First-principles data

According to harmonic transition-state theory on RPBE//rev-vdW-DF2, *BHF → *BF + *H over Mo(111) has a log₁₀ of the forward rate constant k_f (s⁻¹) at 200 °C of 12.5, a log₁₀ of the forward rate constant k_f (s⁻¹) at 300 °C of 12.6, a log₁₀ of the forward rate constant k_f (s⁻¹) at 400 °C of 12.8 and a 300 °C reverse rate constant per site at unit coverages, log10(k/s⁻¹) of 9.0.
At the r²SCAN+rVV10//rev-vdW-DF2 level, the reaction AlH(CH3)2Cl* → AlH(CH3)2* + Cl* on Al-terminated θ-CuAl2(001) (remark: the same calculation in rev-vdW-DF2 missed its lab check; an adsorbate has partly split) shows a reaction barrier measured from the adsorbed reactant of 0.15 eV.
According to B2GP-PLYP-D3(BJ)//ωB97X-D3(BJ), the gas-phase dissociative electron attachment e⁻ + ZrCpBr2 → ZrBr2 + Cp⁻ (remark: not checked against measurements) has an E_th (thermochemical, 0 K) of 3.12 eV.
According to DD-r²SCAN, Pd_{Si} in β-Si3N4 (charge-state-specific ground-state geometry) (remark: the spin is unsure; not checked against measurements) has a defect relaxation volume for q = 0 of 7.6 Å^3.
According to LAK on r²SCAN geometries, an O atom (bonded to 4 In; 3.84 Å from the defect) at interstitial H (charge +1; as a hydroxyl; nearest metals Ga at 2.4 Å, Zn at 2.6 Å, Zn at 2.8 Å, Ga at 2.8 Å and In at 3.0 Å) in amorphous In-Ga-Zn oxide (In:Ga:Zn = 1:1:2) (remark: such values missed their lab check; a learned potential made the glass) has a ¹⁷O C_Q of 4.13 MHz.
According to rev-vdW-DF2, the dissociation of adsorbed AlCl3F into adsorbed AlCl2F and Cl on the Al/Rh-terminated RhAl(110) surface (remark: this method missed its lab check) has a reaction barrier measured from the adsorbed reactant of 0.45 eV.
At the r²SCAN+rVV10 with HSE06 band edges level, Ru_{Mo} in 2H-MoTe2 (#194) (remark: less sure for a partly filled d or f shell; a charge may not be stable) shows an ε(+2/+1) − E_v of 0.25 eV and an E_c − ε(+2/+1) of 0.94 eV.
According to transition-state theory on rev-vdW-DF2//r²SCAN+rVV10, the reaction O-H* + HfCp2Me2 → O-Hf(C5H5)Me2* + CpH (HfCp2Me2 = bis(cyclopentadienyl)dimethylhafnium) on a-Al2O3 (7.2 OH/nm²) (1.11 nm² surface unit cell, gas-phase pressure of 10 Pa) (remark: this method missed its lab check on sticking probabilities; a lower path may exist; includes a surface proton's move; one patch of a glass that a learned potential made; the slab has a lower form; with estimated vibrations) has a log10 of the net rate per site in s⁻¹ at 150 °C, for this reaction in the absence of competing ones of -2.3, a log10 of the net rate per site in s⁻¹ at 250 °C, for this reaction in the absence of competing ones of -2.4, a log10 of the net rate per site in s⁻¹ at 350 °C, for this reaction in the absence of competing ones of -2.5 and a log10 of the net rate per site in s⁻¹ at 450 °C, for this reaction in the absence of competing ones of -2.5.